Computed values

Within r2SCAN, Va<sub>P</sub> (q = 0) (next to 3 Ca and 4 Mg) in Mg<sub>5</sub>CaP<sub>4</sub> (P-3m1) (40-atom cell, chemical potentials of the pure elements) is found to have an energy of formation of 4.25 eV.
Within PBEsol, Ag substituting for Cu in MnCo2CuN (P2/m) (1 in 6) is found to have a substitution energy E<sub>sub</sub> of 0.21 eV.
Within PBEsol, a (110)-oriented Cu<sub>2</sub>PdPt surface (Fm-3m) (d<sub>slab</sub> = 8.4 Å) is found to have a surface energy of 1.83 J/m^2.
Within r2SCAN+rVV10, Sn<sub>4</sub>Pb<sub>4</sub>Se<sub>2</sub>SbTe<sub>5</sub> (Cm) (closely spaced impurity pair) is found to have a pair interaction energy E<sub>int</sub> (negative values indicate attraction) of -0.004 eV.